First-principles data

[HSE] wurtzite aluminum nitride, S_{N}, charge 0, spin 1/2, about Cs symmetry, nucleus: Al with 4 N at 1.88 to 1.91 Å, 3.26 Å from the atom with the most spin (remark: the isotropic part lacks core polarization): principal ²⁷Al hyperfine value (smallest in size) = 45.3 MHz, principal ²⁷Al hyperfine value (middle in size) = 45.4 MHz, principal ²⁷Al hyperfine value (largest in size) = 49.6 MHz
[HSE] α-aluminium oxide (space group R-3c, #167), Ca_{Al}–Ca_{Al} pair, charge -1, spin 1/2, about C1 symmetry, nucleus: Al with 6 O at 1.84 to 1.99 Å, 1.85 Å from the atom with the most spin (remark: the isotropic part lacks core polarization): principal ²⁷Al hyperfine value (smallest in size) = -10.1 MHz, principal ²⁷Al hyperfine value (middle in size) = -13.0 MHz, principal ²⁷Al hyperfine value (largest in size) = -13.3 MHz